Calculated properties

Bi14MoO24 (P1), (1-11) surface, ending in BiO over Bi2O2, from the bulk band edges
functional: r2SCAN
ionization potential: 5.4 eV

hexagonal HoAgSn(10-10) surface (P63mc), top layer AgSn, then 2 Ho
functional: r2SCAN
surface energy γ: 1.4 J/m²

tetragonal AgHg2AlSe4 (I-42m)
functional: r²SCAN+rVV10
E_above_hull: 17 meV atom⁻¹
atomisation energy per atom: 2.87 eV per atom
density ρ: 6.66 g/cc
energy of formation including the spin-orbit interaction: -0.470 eV per atom

cubic La4MgRu (F-43m), V_Mg× center, Mg-rich
functional: r2SCAN
E_f (unrelaxed): 1.41 eV
net moment change: 0.0 μB

MgHg2Se3 (Imm2), N on Se's site, site 2b at 0 0.5 0.27
functional: r²SCAN+rVV10 with HSE06 band edges
remark: further charges may be stable
trap level E_t − E_v (3+/2+): 0.01 eV
trap depth E_c − E_t (3+/2+): 0.96 eV
trap level E_t − E_v (2+/-): 0.10 eV
trap depth E_c − E_t (2+/-): 0.87 eV

orthorhombic Hg2BeTe3 (Cmc21), Hg_i center, in the growth that favours it most
functional: r²SCAN+rVV10 with HSE06 band edges
formation energy for E_F in the middle of the band gap: 1.56 eV

cubic Cs2AcPuO6 (Fm-3m), V_Cs× center, Cs-rich
functional: r2SCAN
E_f (unrelaxed): 4.93 eV

monoclinic SrCu2Sn2(001) surface (C2/m), top layer Sn, then Cu
functional: r2SCAN
change in distance of the outermost Sn atoms from the slab midplane on relaxation: -0.21 Å

HfZrO4 (Pc), Sr on Hf's site next to W on Hf's site, an ordered alloy
functional: PBE0
metastable trap level E_t − E_v (3-/4-): 5.61 eV

monoclinic ZnRhF5(110) surface (C2/c), top layer Zn, then F, from the bulk band edges
functional: HSE06
electron affinity: 5.9 eV

CuAu-ordered InGaP2(100) surface (P-4m2), top layer InP, then GaP, from the bulk band edges
functional: r2SCAN
ionization potential: 5.2 eV

cubic GaAl3P4 (P-43m), P_Ga center
functional: DD-RSH-CAM
emission linewidth at 300 K for hole capture by the +1 charge state: 0.30 eV

tetragonal AgBi4F13 (I-4), Bi_Ag center
functional: HSE06
remark: further charges may be stable
trap level E_t − E_v (2+/+): 3.94 eV
trap depth E_c − E_t (2+/+): 1.72 eV

orthorhombic SrLa3MgAlO8(100) surface (Amm2), top layer a half-occupied layer of O, then La2MgO2, from the bulk band edges
functional: r2SCAN
ionization potential: 5.9 eV

trigonal Sb2S (P-3m1)
functional: r²SCAN+rVV10
Fermi-level DOS including spin-orbit effects: 0.03 per eV per atom

monoclinic Cu2HgSnSeS3 (Cm), La_Hg center, in the growth that favours it most
functional: r²SCAN with HSE06 band edges
E_f(q = +1, E_F = E_VBM): 0.93 eV
E_f(q = 0, E_F = E_VBM): 1.55 eV

rhombohedral TlBiTe2 (thallium bismuth telluride) (R-3m), H_i center, in the growth that favours it most
functional: r²SCAN+rVV10 with HSE06 band edges
formation energy for E_F in the middle of the band gap: 1.68 eV

α-quartz silica (P3221), Cu_i-C_Si pair
functional: HSE06
remark: C_Si–Cu_i(-3) can rearrange into a lower defect; the host may rearrange around C_Si–Cu_i(-3); some electrons of C_Si–Cu_i(-3) may be the host's own; C_Si–Cu_i(-3) may not be converged; C_Si–Cu_i can rearrange into a lower defect; some electrons of C_Si(-2) may be the host's own; the host may rearrange around C_Si(-2); the host may rearrange around Cu_i(-1)
pairing energy (n-type limit, E_F = E_c, energy cost of separating the pair): 1.81 eV

Sr3Al2Bi4 (C2/c), (110) surface, ending in Bi over Al, from the bulk band edges
functional: HSE06
ionization potential: 3.4 eV

Fe5Ga2Si (I4/mmm), (001) surface, ending in Ga over 2 Fe
functional: r2SCAN
work function φ: 4.2 eV

chalcopyrite-type zinc silicon phosphide, As_Si center
functional: r²SCAN with HSE06 band edges
trap level E_t − E_v (+/0): 1.45 eV
trap depth E_c − E_t (+/0): 0.54 eV
trap level E_t − E_v (0/-): 1.88 eV
trap depth E_c − E_t (0/-): 0.11 eV

VW3 (Fm-3m)
functional: r2SCAN
ΔE_f: -0.1 eV per atom

tetragonal Sr3Hg2(110) surface (P4/mbm), top layer Sr, then Sr2Hg2
functional: r2SCAN
work function φ: 2.6 eV

trigonal Mg4Sb2O9 (P-3c1), N_O center, site 6f at 0.29 0 0.25, in the growth that favours it most
functional: r²SCAN with HSE06 band edges
formation energy for E_F in the middle of the band gap: 3.90 eV

orthorhombic Ca2Ir3Al9(100) surface (Cmcm), top layer CaIrAl2, then Al
functional: r2SCAN
surface energy γ: 1.5 J/m²

TiAl3-type HfGa3, V_Hf× center, Hf-rich
functional: r2SCAN
E_f (unrelaxed): 2.99 eV

palladosilicide (palladium silicide), dilute Au dopant
functional: r2SCAN
remark: it replaces Pd; with a chemical potential of -1.02 eV for the replaced atom
solution energy relative to the elemental solute: -0.07 eV

tetragonal Ta4NiP(001) surface (P4/mcc), top layer NiP, then 4 Ta
functional: r2SCAN
work function φ: 4.4 eV

monoclinic TbHo3S6 (P21/m), Mg_Tb center, in the growth that favours it most
functional: r²SCAN with HSE06 band edges
remark: further charges may be stable
formation energy for E_F in the middle of the band gap: 1.08 eV

orthorhombic neodymium gallate, V_O× center, site 4c at 0.48 0.25 0.58, O-rich
functional: r2SCAN
E_f (unrelaxed): 5.88 eV
change in total magnetic moment excluding 4f moments: 0.0 μB

WN (Pm-3m), (111) surface, ending in half a plane of N over W
functional: r2SCAN
direction-averaged surface stress (tensile positive): -2.8 N/m

FeSi2 (Cmce), (001) surface, ending in Fe over 2 Si, from the bulk band edges
functional: HSE06
electron affinity: 3.6 eV